Calculated properties

## SiClI2* -> SiI2* + Cl* on δ-Ni2Si(100) with Ni termination, in the b < a < c setting
optB88-vdW//rev-vdW-DF2 results
remark: not checked against measurements; a bond is so stretched that an adsorbate may be little more than its pieces
ΔE of reaction with adsorbates at infinite separation: -0.08 eV

## reaction Mo((CH3)3CN)2(NH)* → Mo((CH3)3CN)2N* + H* on Mo/N-terminated β-Mo2N(001)
RPBE//rev-vdW-DF2 results
remark: this method puts whole depositions too far uphill; the program warned about an electronic state
ΔE of reaction with adsorbates at infinite separation: 0.28 eV

## surface reaction Ta(CH3O)2N* → Ta(CH3O)N* + CH3O* on the N termination of ε-phase TaN(10-11)
optB88-vdW//rev-vdW-DF2 results
remark: this method puts whole depositions too far uphill
ΔE of reaction with adsorbates at infinite separation: 0.22 eV

## loss of one H atom from adsorbed CH3C to the Co(0001) surface, leaving CH2C* and H*
optB88-vdW//rev-vdW-DF2 results
remark: not checked against measurements
ΔE of reaction with adsorbates at infinite separation: 0.21 eV

## elementary step SiH2N(C(CH3)(NCH(CH3)2))(CH(CH3)2)* → SiHN(C(CH3)(NCH(CH3)2))(CH(CH3)2)* + H* over Cu(111)
RPBE//rev-vdW-DF2 results
remark: not checked against measurements
ΔE of reaction with adsorbates at infinite separation: 0.03 eV

## breakdown of SiH3SiHSiH3 already adsorbed on Co/Si-terminated CoSi(100) into SiH3SiH* and SiH3*
r2SCAN+rVV10//rev-vdW-DF2 results
remark: not checked against measurements; the slab's lower magnetic state isn't used
ΔE of reaction with adsorbates at infinite separation: 0.37 eV

## loss of one H atom from adsorbed CH3CH(CH3)OH to the Mo(110) surface, leaving CH3CH(CH3)O* and H*
r2SCAN+rVV10//rev-vdW-DF2 results
remark: not checked against measurements
ΔE of reaction with adsorbates at infinite separation: -1.70 eV

## amorphous Al2O3 with 7.2 OH per nm², reaction [C6H5N]H* + Mo(NMe2)4 → [C6H5N]Mo(NMe2)3* + HNMe2 (Mo(NMe2)4 = tetrakis(dimethylamido)molybdenum) at a full inhibitor layer of aniline (bound by aniline + OH* → C6H6N* + H2O; 4.5 per nm²), less one molecule per cell,, 1.11 nm² cell
r2SCAN+rVV10 results
remark: not checked against measurements; one patch of a glass that a learned potential made; the slab has a lower form
ΔE_rxn (separated reactants → adsorbed products): 1.27 eV

## SiI3* → SiI2* + I* on the Si-terminated CoSi2(111) surface
optB88-vdW//rev-vdW-DF2 results
remark: not checked against measurements
ΔE of reaction with adsorbates at infinite separation: -0.38 eV

## bare (110) face of tungsten, reaction HfCpCl3 → Hf(C5H5)Cl2* + Cl* (HfCpCl3 = trichloro(cyclopentadienyl)hafnium) at a full inhibitor layer of bis(dimethylamino)dimethylsilane (bound by SiMe2(NMe2)2 → SiC4H12N* + C2H6N*; 1.3 per nm²), less one molecule per cell,, 1.48 nm² cell
optB88-vdW//r2SCAN+rVV10 results
remark: not checked against measurements
ΔE_rxn (separated reactants → adsorbed products): -2.41 eV

## the reaction Ru(cod)(CO)2* → Ru(cod)(CO)* + CO* on Ru(0001), cod: 1,5-cyclooctadiene
optB88-vdW//rev-vdW-DF2 results
remark: this method puts whole depositions too far uphill
ΔE of reaction with adsorbates at infinite separation: -0.12 eV

## otherwise unpassivated GaAs(110) surface, reaction PH2* → PH* + H* (decomposition of an adsorbed fragment; the group's H moves to a surface As atom that is three or more bonds from its site, and its P atom bonds to a surface Ga atom that is two bonds from its site) at two bonded surface atoms (Ga-PH2 and As-H), 1.35 nm² cell
ωB97M-V//r2SCAN+rVV10 results
remark: not checked against measurements
reaction energy ΔE: 1.57 eV
E_rxn to the product, at the best site located: 0.68 eV

## hydroxylated m-ZrO2(-111), bridging OH coverage 4.5 nm⁻², reaction O-H* + hexyne → O-(hexyne·H)* (hexyne = 3-hexyne), 1.33 nm² cell
r2SCAN+rVV10 results
remark: not checked against measurements
ΔE, separated reactants → adsorbed products, annealed surface: -1.25 eV

## loss of one H atom from adsorbed CH3CH(C)CH3 to the Al/Co-terminated CoAl(110) surface, leaving CH3C(C)CH3* and H*
optB88-vdW//rev-vdW-DF2 results
remark: not checked against measurements
ΔE of reaction with adsorbates at infinite separation: -0.15 eV

## reaction Mo((CH3)3CN)* → Mo(CH3C(CH2)(CH3)N)* + H* on Si-terminated tetragonal MoSi2(112)
rev-vdW-DF2 results
remark: this method puts whole depositions too far uphill
ΔE of reaction with adsorbates at infinite separation: -0.11 eV

## reaction Al(Me-amd)(CH3)2* → Al(Me-amd)(CH3)* + CH3* on Al-terminated θ-CuAl2(001), Me-amd: N,N'-dimethylacetamidinate
RPBE//rev-vdW-DF2 results
remark: this method puts whole depositions too far uphill
ΔE of reaction with adsorbates at infinite separation: -0.34 eV